Calculated properties

With r2SCANh, we obtain for Zn<sub>3</sub>PbSe<sub>3</sub>Te (Pmm2, orthorhombic) (constrained to the PbCd<sub>3</sub>Se<sub>3</sub>Te lattice) a computed bandgap of 1.91 eV.

Calculations on Sn<sub>2</sub>AgNiPd<sub>4</sub> (Pmmm, orthorhombic) with DFT (r2SCAN) yield an average volume per atom of 15.8 Å³ per atom.

With RPA@r2SCAN, we obtain for CuRuMoW (Pmm2, orthorhombic) a formation energy from the elements of 0.19 eV per atom.

Calculations on Sn<sub>2</sub>Au<sub>2</sub>Y (P4/nmm, tetragonal) with DFT (r2SCAN) yield a formation energy from the elements of -0.49 eV per atom.

With DFT-PBEsol, we obtain for tetragonal Au2CuPbS4 (I-42m) a density of 7.448 g/cc, a ⟨d<sub>NN</sub>⟩ of 2.340 Å, a unit cell dimension a of 5.657 Å, a unit-cell parameter c of 11.05 Å and a ⟨d⟩ from the S site to its 4 NNs of 2.440 Å.

With DFT (r2SCAN), we obtain for AlZn<sub>7</sub>Eu<sub>2</sub> (P-4m2, tetragonal) (uniaxial [110] strain of +2%) an average volume per atom of 19.3 Å³ per atom.

Calculations on SrPdO3 (P63/mmc) with M11 yield a computed bandgap of 8.41 eV.

With DFT-PBEsol, we obtain for Ir<sub>3</sub>Nb (P6<sub>3</sub>/mmc, hexagonal) a bulk modulus B<sub>0</sub> of 346 GPa.